Simulation summary

[MACE-MPA-0 (machine-learned potential)] Sb4SeS5, sheet: energy of mixing from Sb2Se3 and Sb2S3 as such sheets = 13.23 meV/atom